First-principles data

* surface reaction CH3N(CH3)CHC(CH2)O* → CH3N(CH2)CHC(CH2)O* + H* on the Ni-terminated δ-Ni2Si(100) surface (axes b < a < c): rev-vdW-DF2 C-H bond length in the transition state (breaking bond) 1.64 Å, rigid-slab imaginary frequency at the first-order saddle point, given as a positive number 844 cm^-1, net charge on the adsorbate at the saddle point (Bader partitioning) -0.83 e, ZPE(TS) − ZPE(reactant state) -0.16 eV
* reaction Ru(acac)2(CO)2* → Ru(CH3C(O)CHC(CH2)O)(acac)(CO)2* + H* on Ru(0001) precovered with 5.0 H per nm², 1.59 nm² cell, acac: acetylacetonate: rev-vdW-DF2 (remark: the search may have missed a lower arrangement of the layer) C-H bond length in the transition state (breaking bond) 1.40 Å, rigid-slab imaginary frequency at the first-order saddle point, given as a positive number 704 cm^-1, net charge on the adsorbate at the saddle point (Bader partitioning) -0.97 e, ZPE(TS) − ZPE(reactant state) -0.13 eV
* dissociation of adsorbed CHCCHCO into CCCHCO* and H* on Si-terminated CoSi2(111): rev-vdW-DF2 C-H bond length in the transition state (breaking bond) 1.52 Å, rigid-slab imaginary frequency at the first-order saddle point, given as a positive number 947 cm^-1, net charge on the adsorbate at the saddle point (Bader partitioning) -1.74 e, ZPE(TS) − ZPE(reactant state) -0.17 eV
* the reaction CH2NC(CH3)NCH* → CHNC(CH3)NCH* + H* on Al/Co-terminated CoAl(110): rev-vdW-DF2 C-H bond length in the transition state (breaking bond) 1.61 Å, rigid-slab imaginary frequency at the first-order saddle point, given as a positive number 714 cm^-1, net charge on the adsorbate at the saddle point (Bader partitioning) -1.72 e, ZPE(TS) − ZPE(reactant state) -0.15 eV